Calculated properties

DFT (r2SCAN) predicts that an O atom (bonded to 2 In, 1 Ga and 1 Zn; 3.89 Å from the defect) at an O vacancy (charge 0; the missing O was bonded to 1 In and 2 Zn; nearest metals Zn at 1.9 Å, Zn at 2.0 Å, Ga at 2.7 Å, In at 2.7 Å and Zn at 3.5 Å) in amorphous oxide with a metal composition of In:Ga:Zn = 1:1:2 (remark: not checked against measurements; a learned potential made the glass; with the core hole its sign may differ) has an O 1s binding energy shift without final-state effects, relative to the O average in the defect-free film of 1.04 eV and an initial-state O 1s core-level shift (CLS) from the same atom's binding energy in the pristine structure of 0.15 eV.
r2SCAN molecular dynamics gives one impact of a neutral 25 eV Xe atom on F/Si(100) at a coverage of 13.5 atoms/nm² (starting from the clean p(2×2) buckled-dimer surface) (normal incidence (θ = 0°), target point 0.1 Å from the highest Si atom, passing 1.30 Å from F 0.8 Å above the top and 1.50 Å from F 0.6 Å above the top, slab held at 0 K, depth below the uppermost host atom (negative values above it)) (remark: one trajectory, not a mean) a potential energy gain after 592.7 fs of 9.00 eV.
HISS + one-dimensional multiphonon theory with HSE06 coupling gives C on La's site in hexagonal La2O3 (P-3m1) (net spin 2 μB at charge +3 and 1 μB at charge +2) (remark: the same atoms are lower as another defect; the host also self-traps holes; such values missed their lab check badly, and real capture can be far faster) a direct nonradiative multiphonon hole capture cross section at T = 300 K, initial charge state +2 of 2.4e-18 cm².
DD-PBE0 on HSE06 geometries gives Al on Si's site next to La on Hf's site in HfSiO4 (I41/amd) (charge -1, spin 1/2, about C1 symmetry, nucleus: O with 1 Si at 1.64 Å and 2 Hf at 2.14 to 2.28 Å, 2.37 Å from the atom with the most spin) an isotropic ¹⁷O HFCC of -33.6 MHz, an anisotropic ¹⁷O hyperfine coupling constant b (A∥ = a + 2b) of -25.8 MHz, a ¹⁷O nuclear quadrupole coupling e²Qq/h of 2.42 MHz and a local spin population from Voronoi analysis of 0.147 electrons.
harmonic transition-state theory on rev-vdW-DF2 gives the reaction Ru(cyclo[CCHCHCHCH])(Cp)* → Ru(Cp)* + cyclo[CCHCHCHCH]* on Al/Ru-terminated RuAl(110) (remark: this method missed its lab check on barriers; an adsorbate's ring lies on the surface, and has nearly left its metal; the barrier may be too low, as DFT didn't follow the whole path) a log10(k$_f$/s⁻¹) at 200 °C of 5.8, a log10(k$_f$/s⁻¹) at 300 °C of 7.1 and a log10(k$_f$/s⁻¹) at 400 °C of 8.0.
rev-vdW-DF2//r2SCAN+rVV10 gives the etch step (*NH)SiF3 + H2O(g) → *NH2 + SiF3(OH)(g) (H2O breaking the last Si-N back bond) on α-cristobalite SiO$_2$(101) slab terminated by 4.9 single Si–OH groups per nm² of surface (cell area 1.63 nm²) (remark: not checked against measurements; the reference surface relaxed to a lower form) a binding energy of the reactant to the surface (negative if bound) of -0.62 eV, an energy of reaction for infinitely separated reactants and products of 0.01 eV, a ΔE on going from isolated reactants to isolated products at the preferred site among those tested of -0.22 eV and a ΔE$_{rxn}$ from isolated reactants to adsorbed products (before desorption) of -0.97 eV.
r2SCAN-D4/SMD//B3LYP-D4 predicts that aqueous-phase scission of the tungsten–oxygen bond in WO$_2$(OH)-OWO$_2$OH (a molecular model for WO$_3$) by the HF$_2$⁻ ion (4 additional explicit waters, etchant concentration 1 mol/L, via initial coordination of the entering group to the metal) (remark: this method missed its lab check; the change with temperature is unreliable; the metal has fewer neighbors than in many solids, so may react far more easily than its film; the metal may hold too few waters; ωB97M-V's barriers on metals are below measured ones; forms with a further bridge, which can be much lower, were left out) has a log10(k$_{Eyring}$/s⁻¹) per bond at 80 °C with 1 mol/L etchant of 5.8.
r2SCAN on r2SCAN+rVV10 geometries predicts that the adsorbed product of the step O-Ta(NMe2)4* + H2O → O-Ta(NMe2)3(OH)* + HNMe2 (earlier: Ta(NMe2)5 binds at O-H and loses NMe2 as HNMe2) on non-crystalline InGaZnO$_4$ carrying 6.9 OH per nm² of surface (at a coverage of 0.86/nm²) (remark: one small patch, and a learned potential made the glass; the surface is metastable, as it has a lower form; the product may have lower forms) has an adsorbate-induced vacuum level shift relative to the adsorbate-free surface of -0.44 eV.
PBE0-D3(BJ)//ωB97X-D3(BJ) gives the gas-phase abstraction ScCp2Cl + SiCl3 → ScCp2 + SiCl4 (remark: the same calculation in ωB97M-V missed its lab check on transition metals' reaction enthalpies) a reaction enthalpy ΔH$_r$ (298 K) of 31.9 kJ mol⁻¹.
hybrid DFT (HSE06) gives an O atom (bonded to 2 Si at 1.61 to 1.63 Å with an angle of 136°; 3.4 Å from the defect's centre; 1.6 Å into the amorphous SiO2 from the interface) at a Ge dangling bond (backed by two Ge and one Si) (charge 0; spin moment 1 μB; 0.5 Å into the Si0.25Ge0.75 from the interface) in a stack of SiO$_2$/Si$_{0.25}$Ge$_{0.75}$(001) with the substrate at its relaxed lattice constant (remark: one small model of the interface; the alloy is an ordered stand-in) an IAO atomic charge of oxygen in the electronic ground state of -0.91 e.
DFT (r2SCAN) gives the N-Ti pair (N$_{O}$–Ti$_{Zr}$) in monoclinic zirconium dioxide (charge state -1, at the O site coordinated by 4 Zr at 2.15–2.27 Å) a net atomic charge from Bader analysis for one Zr atom 3.0 Å from the center of the defect of 2.63 e, a net atomic charge from Bader analysis for one O atom 3.1 Å from the center of the defect of -1.27 e, a net atomic charge from Bader analysis for one O atom 3.2 Å from the center of the defect of -1.30 e, a q$_{Bader}$(O) averaged over 2 atoms 3.4 Å from the defect center of -1.30 e, a net atomic charge from Bader analysis for one O atom 3.5 Å from the center of the defect of -1.36 e and a net atomic charge from Bader analysis for one O atom 3.7 Å from the center of the defect of -1.36 e.
DFT-PBEsol gives the band of the antisymmetric Sn-O stretch of O bonded to Hf and three Sn (the lower in wavenumber of 2 such; one mode per cell) at the reacting site after the step HfCl4 → HfCl3* + Cl* on clean (110) facet of rutile SnO$_2$ (1.3 nm² surface cell) (remark: not checked against measurements; the product may have lower forms; less sure, as it couples to atoms that were held) an IR intensity per cell with the field normal to the surface of 0.0 km/mol.